orthorhombic Ca7Ge3N2 in Cmmm by r2SCAN => resistivity times mean free path along worst axis 734 ×10⁻¹⁶ Ω m²
tetragonal Zn14GaAl in P4/mmm by r2SCAN => resistivity times mean free path along worst axis 6.87 ×10⁻¹⁶ Ω m²
orthorhombic PdAu8Sn2 in Immm by r2SCAN => resistivity times mean free path along worst axis 16.2 ×10⁻¹⁶ Ω m²
tetragonal Co2CuGa3 in P4/mmm by r2SCAN => resistivity times mean free path along worst axis 22.6 ×10⁻¹⁶ Ω m²
orthorhombic YSc4S6 in Cmcm by r2SCAN => resistivity times mean free path along worst axis 175 ×10⁻¹⁶ Ω m²
orthorhombic SrPtCuAl5 in Imm2 by r2SCAN => resistivity times mean free path along worst axis 19.8 ×10⁻¹⁶ Ω m²
TaRhPd6 in I4/mmm by r2SCAN => resistivity times mean free path along worst axis 18.1 ×10⁻¹⁶ Ω m²
monoclinic Sc8IrAg2 in C2/m by r2SCAN => resistivity times mean free path along worst axis 62.9 ×10⁻¹⁶ Ω m², spin polarisation of current 44 %
orthorhombic SrCa3Pt in Cmmm by r2SCAN => resistivity times mean free path along worst axis 36.7 ×10⁻¹⁶ Ω m²
orthorhombic HfTiSi2 in Pmn21 by r2SCAN => resistivity times mean free path along worst axis 35.3 ×10⁻¹⁶ Ω m²
orthorhombic ScIn5 in Cmmm by r2SCAN => resistivity times mean free path along worst axis 12.9 ×10⁻¹⁶ Ω m²
trigonal NaAgSbBr6 in P312 by r²SCAN+rVV10 => resistivity times mean free path along worst axis 83.1 ×10⁻¹⁶ Ω m², spin polarisation of current -24 %
monoclinic YSc5Se6 in C2/m by r2SCAN => resistivity times mean free path along worst axis 13.4 ×10⁻¹⁶ Ω m²
orthorhombic Zr6InBi in Amm2 by r2SCAN => resistivity times mean free path along worst axis 29.9 ×10⁻¹⁶ Ω m²
triclinic Pt2Ag2Au5 in P-1 by r2SCAN => resistivity times mean free path along worst axis 13.5 ×10⁻¹⁶ Ω m²
monoclinic Ca2Au7Sn2 in C2/m by r2SCAN => resistivity times mean free path along worst axis 20.4 ×10⁻¹⁶ Ω m²
CaLaPd in P21/c by r2SCAN => resistivity times mean free path along worst axis 29.0 ×10⁻¹⁶ Ω m²
orthorhombic CaAu5Ge2 in Immm by r2SCAN => resistivity times mean free path along worst axis 18.8 ×10⁻¹⁶ Ω m²
tetragonal La2YAs2 in P4/mbm by r²SCAN+rVV10 => resistivity times mean free path along worst axis 29.9 ×10⁻¹⁶ Ω m², spin polarisation of current 12 %
trigonal NiPo2 in P-3m1 by r²SCAN+rVV10 => resistivity times mean free path along worst axis 14.8 ×10⁻¹⁶ Ω m²
orthorhombic YPd6Au6 in Immm by r2SCAN => resistivity times mean free path along worst axis 17.1 ×10⁻¹⁶ Ω m²
Mg3Cu2Ga4 in C2/m by r2SCAN => resistivity times mean free path along worst axis 16.7 ×10⁻¹⁶ Ω m²
tetragonal LaSc2Ag in P4/mmm by r2SCAN => resistivity times mean free path along worst axis 45.4 ×10⁻¹⁶ Ω m²
monoclinic Po2Se3 in C2/m by r²SCAN+rVV10 => resistivity times mean free path along worst axis 216 ×10⁻¹⁶ Ω m²
SmFeB4 in Pbam by r2SCAN => resistivity times mean free path along worst axis 45.2 ×10⁻¹⁶ Ω m², spin polarisation of current 59 %
tetragonal La2NiPd4As3 in P-4m2 by r2SCAN => resistivity times mean free path along worst axis 69.9 ×10⁻¹⁶ Ω m²
orthorhombic Y4AuSe3 in Cmmm by r2SCAN => resistivity times mean free path along worst axis 27.9 ×10⁻¹⁶ Ω m²
orthorhombic NbMnB4 in Pbam by r2SCAN => resistivity times mean free path along worst axis 25.3 ×10⁻¹⁶ Ω m²
monoclinic HfVSe4 in C2/m by r²SCAN+rVV10 => resistivity times mean free path along worst axis 126 ×10⁻¹⁶ Ω m², spin polarisation of current 22 %
orthorhombic NbRu4Ga3 in Pmmm by r2SCAN => resistivity times mean free path along worst axis 18.6 ×10⁻¹⁶ Ω m²
triclinic BaPt6B3 in P1 by r2SCAN => resistivity times mean free path along worst axis 38.8 ×10⁻¹⁶ Ω m²
orthorhombic Pt2Zn in Pnma by r2SCAN => resistivity times mean free path along worst axis 17.6 ×10⁻¹⁶ Ω m²